Computed values

compound; symmetry; system; theory; remark; electron effective mass [electron masses]
monoclinic ordered MoS0.25Se1.75; Pm; (001) in-plane biaxial strain of +0.75%; GFN1-xTB (tight binding); doubtful: it relaxed to a cell whose proportions differ from the given one's by over 8%; 0.97
Ba2HfPbO6; P4/mmm; -; PBEsol; doubtful; 0.27
monoclinic YScGa4N6; Cm; (100) in-plane biaxial strain of +0.8%; PBEsol; -; 0.44
tetragonal Sn2AlTaO6; P4/mmm; -; PBEsol; doubtful; 0.40
LiBi2NbO6; Pm; +1% biaxial strain in the (010) plane; PBE; doubtful; 0.95
Al2InGaO6; R3; -; LAK; -; 0.32
monoclinic TiSn2Si3O12; P2; (100) in-plane biaxial strain of +1%; PBEsol; -; 0.87
monoclinic ordered MoSe0.75S1.25; Cm; (100) in-plane biaxial strain of -1.2%; PBE+D3(BJ); doubtful; 0.51
tetragonal BaPbSr2Hf4O12; I4/mmm; (001) in-plane biaxial strain of -0.5%; PBE; -; 0.79
AgH4GaO4; P2/m; at 3 GPa; PBE+D3(BJ); doubtful: the differences between the cells may be largely numerical noise or rounding; 0.36
monoclinic NbVO5; Cm; (001) in-plane biaxial strain of -3.6%; PBEsol; -; 1.67
monoclinic In3Se2S; Cm; (100) in-plane biaxial strain of -1%; LDA; -; 0.07
SnHfO3; Pm-3m; -; PBE+U; -; 0.25
ZrSSe; -; 2D form, +1.6% equibiaxial in-plane strain; WC; -; 0.46
Mg3Cd3Zn2S8; C2/m; at 4.5 GPa; PBE; doubtful; 0.27
orthorhombic YScAlN3; Imm2; -; PBEsol; doubtful; 0.28